Q: What does HSE give for Ba2 Bi1 Ir1 O6 in P-1?
A: The volume is 15.2 Å³ per atom.

Q: What does rVV10 give for InGaSe3 in P21/m?
A: The volume is 28.3 Å³ per atom.

Q: What does r²SCAN give for H2 Pd1 Sr1 in R-3m?
A: The volume is 17.3 Å³ per atom.

Q: What does HSE give for Cd1 Pb3 S1 Se2 Te1 in Cm?
A: The volume is 32.1 Å³ per atom.